Calculations on the (110) surface plane of GaAu2Zr in Fm-3m (film thickness 7.0 Å) with TASK yield a WF of 3.99 eV.
With HSE06, we obtain for the (10-10) surface plane of Sn3PtRu2Mg3 in P-62m (film thickness 6.5 Å) a WF of 4.33 eV.
Calculations on the (110) surface plane of Pd2MgSb in Fm-3m (film thickness 6.8 Å) with HSE06 yield a WF of 4.51 eV.
With r2SCAN, we obtain for a slab cut parallel to the (110) plane of ordered Sr1.5Ca0.5Zn (thickness t ≈ 8 Å) a WF of 2.73 eV.
With PBEsol, we obtain for the (110) surface plane of AuO in I41/a (film thickness 7.2 Å) a WF of 6.13 eV.
With MS-PBEl, we obtain for the (0001) surface of SnTe2 in P-3m1 (17.1 Å film) a WF of 4.85 eV.
With r2SCAN+rVV10, we obtain for the (110) surface plane of Co4WTi5 in P4/mmm (film thickness 8.5 Å) a WF of 4.39 eV.
Calculations on the (100) surface plane of AuZr8 in I4/mmm (film thickness 9.6 Å) with PBEsol yield a WF of 3.47 eV.
Calculations on the (10-11) surface of RuRh4 in R-3m (4.6 Å film) with OFR2 yield a WF of 5.00 eV.
With GAM, we obtain for the (110) surface plane of AgNiCo2 in P4mm (film thickness 3.7 Å) a WF of 4.42 eV.
Calculations on the (10-10) surface of In2AlPAs2 in P-3m1 (13.4 Å film) with rev-vdW-DF2 yield a WF of 4.61 eV.
With rVV10, we obtain for a 2D slab of W2NbS3Te3 in Cm (3 layers thick) (remark: doubtful) a WF of 5.02 eV.
Calculations on the (10-10) surface plane of Sn3Ni2RhLa3 in P-62m (film thickness 19.2 Å) with HISS yield a WF of 2.60 eV.
Calculations on a (11-20) film of MnCuGa (about 8 Å thick, with Li for the outermost Cu) with HSE06 (remark: doubtful) yield a WF of 3.81 eV.
Calculations on the (100) surface of CaScTiPt2 in I-4m2 (6.6 Å film) with rev-vdW-DF2 yield a WF of 3.61 eV.
Calculations on the (110) surface plane of L21 GaPd2Sc (film thickness 6.7 Å) with PBEsol yield a WF of 4.16 eV.
Calculations on the (100) surface plane of In7Pd2Sc in I4/mmm (film thickness 6.8 Å) with BEEF-vdW yield a WF of 4.37 eV.
With LDA, we obtain for the (110) surface plane of L21 AlCu2Mn (film thickness 8.3 Å) a WF of 4.68 eV.
Calculations on a 2D slab of Nb2CuSe6 in C2/m (1-layer-thick film) with HSE06+D3(BJ) yield a WF of 5.21 eV.
With HSE06, we obtain for the (0001) surface plane of AgPt2 in P-3m1 (film thickness 14.0 Å) a WF of 5.94 eV.
With optPBE-vdW, we obtain for the (10-10) surface plane of Y2BaS3 in P-3m1 (film thickness 13.8 Å) a WF of 3.71 eV.
With rVV10, we obtain for a sheet of ZrTaSnSe6 in Cm (1 layer) (remark: doubtful) a WF of 5.48 eV.
With HSE06, we obtain for a slab cut parallel to the (001) plane of Au3Pd4 (film thickness ~10 Å, {110}-oriented with respect to the parent cubic axes) a WF of 4.88 eV.
With r2SCAN+SOC, we obtain for the (11-20) surface plane of ZnRh2Ba in R3m (film thickness 4.4 Å) (remark: doubtful) a WF of 3.70 eV.